{"compound": "(2×1) reconstruction of clean Si(001)", "system": "band of the torsion of SiH2 bonded to Si (mixed with the motion of the slab's own bonds; the lower in wavenumber of 2 such; one mode per cell) at the reacting site after the step Si2H6(g) → Si2H5* + H* (at the two atoms of one dimer (bare Si and bare Ge)), simulation cell of 2.4 nm²", "method": "r2SCAN+rVV10", "remark": "not checked against measurements; this method's intensities are noisy on Si and Ge, and weak ones by twofold or more; the product may have lower forms; less sure, as it couples to atoms that were held", "per-cell infrared absorption intensity for light polarized normal to the surface [km/mol]": 0.1}
{"compound": "α-cristobalite SiO2(101) with 4.9 single silanols per nm²", "system": "band of the antisymmetric Mo-Cl stretch of Cl bonded to Mo (the higher in wavenumber of 2 such; one mode per cell) at the reacting site before the step O-MoCl4* + H2O + H2O → O-MoCl3(OH)* + HCl + H2O (earlier: MoCl5 binds at O-H and loses Cl as HCl), 1.6 nm² cell", "method": "rev-vdW-DF2", "remark": "not checked against measurements", "per-cell infrared absorption intensity for light polarized normal to the surface [km/mol]": 0.3}
{"compound": "hydroxyl-terminated monoclinic HfO2(-111) with 2.3 terminal and 2.3 bridged OH per nm²", "system": "band of the rock of CH3 bonded to Si (the highest in wavenumber of 3 such; 3 modes per cell) at the reacting site after the step O-H* + SiMe3(NMe2) → O-SiMe3* + HNMe2, simulation cell of 1.3 nm²", "method": "DFT-PBEsol", "remark": "not checked against measurements; the product may have lower forms", "per-cell infrared absorption intensity for light polarized normal to the surface [km/mol]": 0.5}
{"compound": "β-Si3N4(0001) with 6.0 NH2 and 6.0 NH per nm²", "system": "band of the N-H stretch of weakly hydrogen-bonded NH bonded to two Si (one mode per cell) at the reacting site before the step N-H* + Hf(NMe2)4 → N-Hf(NMe2)3* + HNMe2, 1.5 nm² cell", "method": "DFT-PBEsol", "remark": "not checked against measurements", "per-cell infrared absorption intensity for light polarized normal to the surface [km/mol]": 19}